compound; symmetry; system; measured; theory; remark; result
ScGeSbSe₄; R3m, No. 160; (0001) plane strained biaxially by +1.6%, remaining dimensions unchanged; -; rev-vdW-DF2; -; "E_strained − E_unstrained 4.003 meV atom⁻¹; average in-plane stress (tensile positive) 1.689 GPa"
SrLiBi; P6̄m2, No. 187; -; -; HSE06; without LO-TO splitting; highest optical phonon frequency at Γ 364 cm^-1
YAg₅; C2/m, No. 12; -; -; SevenNet-0 (machine-learned potential); -; formation enthalpy -0.14 eV per atom
Ti4RuPt; P4/mmm; -; -; WC; -; DOS within ~0.2 eV of EF 0.656 states/eV per atom
RhCo₃Ni₂Cu₆; I4/mmm, No. 139; -; -; PBEsol; -; "polycrystalline transverse sound velocity 2.663 km/s; θD from the mean sound velocity 398.2 K"
Hf₄MoIr₃; I4/mmm, No. 139; -; -; HSE06; -; B0 213 GPa
BaFe₂As₄O₁₄; C2/c, No. 15; lattice parameters set to BaFe₂P₄O₁₄ values; -; PBEsol; -; theoretical electronic band gap 0.58 eV
ZrSi₅C₆; P4̄m2, No. 115; -; -; SCAN; -; reciprocal of the direction-averaged inverse hole effective mass 0.612 m_0
RbLiIrCl6; P-31c; -; -; r2SCAN; -; formation enthalpy -1.30 eV per atom
NbIrCo; P6₃/mmc, No. 194; -; -; r2SCAN; -; theoretical electronic band gap 0.00 eV
Ba₃Nb₂TiO₉; P3̄m1, No. 164; -; -; HSE06; -; V/N 13.3 Å3/atom
Cu₆TiWSe₈; F4̄3m, No. 216; -; -; r2SCAN; -; reciprocal of the direction-averaged inverse hole effective mass 0.793 m_0
Bi₂RuCoO₆; C2/m, No. 12; -; -; HSE06; -; maximum site-projected spin moment 1.109 μ_B
beta-MoSi₂; -; -; a = 4.642, c = 6.529 Å (hexagonal C40, metastable phase), density = 6.32 g/cm³ (β, CrSi2 type); HSE06; -; "a 4.570 Å; unit-cell edge length c 6.552 Å; ρ_calc 6.396 g/cc; average nearest-neighbor distance 2.546 Å; shortest center-to-vertex distance in the Si coordination polyhedron 2.540 Å; longest Si bond length in the first coordination shell 2.661 Å"
Hf4AuIn3; I4/mmm; -; -; vdW-DF-cx; -; DOS within ~0.2 eV of EF 0.739 states/eV per atom
Ru₇PtNi₂; P3m1, No. 156; -; -; LDA; doubtful: it includes the strain energy of another functional's geometry; formation enthalpy 0.09 eV per atom
ScGaSi₂; P3̄m1, No. 164; -; -; HSE06; -; theoretical electronic band gap 0.00 eV
Li₂HfS₂Se; C2/m, No. 12; -; -; PET-OMAD-S (machine-learned potential); -; min. optical phonon freq. at Γ (imag. as negative) 45.28 cm^-1
4H-Ge; -; [112̄0], [11̄00] shear strain component = +4.5%; -; MVS; -; median energy of optical excitations 4.197 eV
Mn₂C; I4/mcm, No. 140; -; -; PBEsol+SOC; -; "DOS within ~0.2 eV of EF 1.323 states/eV per atom; maximum site-projected spin moment 0.650 μ_B; highest atom-resolved orbital moment mL in absolute value 0.005 μ_B"
CoGa₂O₆; Pnnm, No. 58; -; -; r2SCAN; -; V/N 10.2 Å3/atom
MgTiF₆; R3̄, No. 148; -; -; r2SCAN; -; V/N 13.2 Å3/atom
AuCl₃; P2₁/c, No. 14; (001) biaxial strain, ε = +2.25%; -; r²SCAN+D3(BJ); -; median energy of optical excitations 4.619 eV
Cs2SeS2; Cmc21; -3% uniaxial strain along [001]; -; SevenNet-0 (machine-learned potential); -; "E_strained − E_unstrained 1.076 meV atom⁻¹; longitudinal stress in uniaxial tension (+) or compression (−) -0.299 GPa"
β-MoGe2; I4/mmm; -2.4% biaxial strain in the (100) plane; -; PBEsol+DMFT; -; "largest paramagnetic-state d-shell local moment at long times 0.060 μ_B; max. instantaneous d moment 1.701 μ_B; quasiparticle mass enhancement 1/Z 1.074"
PtCu₅Ti₄; P3m1, No. 156; -; -; PBEsol; -; theoretical electronic band gap 0.00 eV
Ca4Zn2As2BiSb; Cm; -; -; r2SCAN; -; formation enthalpy -1.00 eV per atom
W₆CoPtNi₄; Amm2, No. 38; (100) biaxial strain, ε = -3%; -; HSE06; -; "DOS within ~0.4 eV of EF 0.517 states/eV per atom; E_strained − E_unstrained 51.59 meV atom⁻¹; average in-plane stress (tensile positive) -21.78 GPa"
MnCu₄Hg₅; P4/mmm, No. 123; (001) biaxial strain, ε = +2.4%; -; vdW-DF2; -; "DOS within ~0.2 eV of EF 0.376 states/eV per atom; electron spin polarization in an energy window around EF -30.17 %; maximum site-projected spin moment 3.890 μ_B"
W₃Ir₂Ni; P4/mmm, No. 123; -; -; r2SCAN; -; formation enthalpy -0.13 eV per atom
ordered Ba₀.₅Ca₀.₅TiO₃; P4/mmm, No. 123; -; -; GW (G₀W₀@HSE06); -; theoretical electronic band gap 3.58 eV
In₅AlP₅Sb; Pmm2, No. 25; -; -; M08-SO; -; theoretical minimum direct band gap 2.478 eV